First-principles data

r2SCAN+rVV10 run on monoclinic K2Pb3I8 (C2/m) finished: magnetic moment = 0.00 μB per atom
r2SCAN+rVV10 run on tetragonal niobium tetratelluride (P4/mcc), (210) face finished: vacuum work function = 4.21 eV
r2SCAN+rVV10 run on monoclinic HgZn2Se3 (Cc), (33-1) face finished: surface energy per unit area = 0.46 J m⁻²
r²SCAN run on orthorhombic Zr6ON2 (Pnnm), (001) face finished: surface energy per unit area = 1.94 J m⁻²
HSE run on lithiotantite (LiTa3O8) finished: calculated electronic band gap = 5.26 eV
r²SCAN run on monoclinic aluminum orthotantalate (C2/m), element: O finished: O vacancy formation energy E_vac at the surface = 5.98 eV
r²SCAN run on orthorhombic BaCu2Ge (Pmmn), (001) face finished: meta-GGA (r2SCAN) adsorption energy for *H = -0.706 eV, r2SCAN-calculated adsorption energy E_ads for CO = -0.97 eV, difference in adsorption energy (H minus CO) at the r2SCAN level = 0.26 eV
r²SCAN run on tetragonal Sr3Ga2O6 (I4/mmm), neutral Sr vacancy defect (Vac_Sr) finished: vacancy-induced change in total magnetic moment = 0.00 μB
r2SCAN+rVV10 run on monoclinic Li2CoAlO4 (C2/m), neutral O vacancy defect (Vac_O), oxygen-rich environment finished: defect formation energy = 4.86 eV
r2SCAN+rVV10 run on Na15Ba12AgAs16 (Cm) finished: rigidity modulus = 25 GPa, E = 61 GPa
r²SCAN run on monoclinic UFeGe, neutral Fe vacancy defect (Vac_Fe), iron-rich environment finished: defect formation energy = 0.76 eV
HSE run on double perovskite La2MgZrO6 finished: V/N = 13.2 Å³ per atom
HSE run on triclinic AgZn3InS5 (P1) finished: magnetic moment = 0.00 μB per atom
r²SCAN run on triclinic PrZr6Sb7O24 (P1) finished: enthalpy of formation = -2.56 eV atom⁻¹
HSE run on triclinic CsSbSe2 (P-1) finished: calculated min. direct gap = 2.38 eV
r²SCAN run on tetragonal Sc4Ag3Zn (P4/mmm), neutral Sc vacancy defect (Vac_Sc) finished: vacancy-induced change in total magnetic moment = 0.00 μB
r²SCAN run on tetragonal Mn2Ni5Ge (P4/mmm), (100) face finished: surface energy per unit area = 2.03 J m⁻²
r²SCAN run on orthorhombic SrCu5Ga7 (Imm2) finished: magnetic moment = 0.00 μB per atom
r²SCAN run on orthorhombic MoIr5 (Cmmm) finished: V/N = 14.4 Å³ per atom
r²SCAN run on Ca23PtHf4O32 (Cmmm) finished: enthalpy of formation = -3.23 eV atom⁻¹
r2SCAN+rVV10 run on alpha-tetraphosphorus trisulfide, (112) face finished: surface energy per unit area = 0.14 J m⁻²
r²SCAN run on cubic PbMn7O12 (Im-3) finished: rigidity modulus = 82 GPa, E = 218 GPa
r²SCAN run on orthorhombic Ti4ZnN2 (Cmcm), neutral N vacancy defect (Vac_N) finished: vacancy-induced change in total magnetic moment = 0.00 μB
r²SCAN run on tetragonal CaNi4Ga2 (P42/mnm) finished: rigidity modulus = 52 GPa, E = 137 GPa